According to r2SCAN+rVV10, a shorted capacitor of wurtzite Zn0.67Mg0.33O (0001) between Ta-ended TaC(111) electrodes (8 cation planes thick, ordered alloy with zigzag chains of the rarer cation, rock-salt TaC strained to fit the film, single domain) (remark: not checked against measurements) has a bulk-averaged out-of-plane polar cation–anion offset Δz<sub>bulk</sub> of 0.61 Å.
At the r2SCAN+rVV10 level, a shorted capacitor of wurtzite GaN (0001) between NbO2-ended SrNbO3(001) electrodes (8 cation planes thick, cubic perovskite SrNbO3 strained to fit the film, single domain) (remark: not checked against measurements) shows a bulk-averaged out-of-plane polar cation–anion offset Δz<sub>bulk</sub> of 0.64 Å.
At the r2SCAN+rVV10 level, a shorted capacitor of tetragonal (P4mm) PbZr0.5Ti0.5O3 (001) between TiN(001) electrodes (16 cation planes thick, ending in (Zr,Ti)O2 below and PbO above, ordered alloy, rock-salt TiN strained to fit the film, abrupt single-domain model, polarized toward the top interface) (remark: not checked against measurements) shows a bulk-averaged out-of-plane polar cation–anion offset Δz<sub>bulk</sub> of 0.42 Å.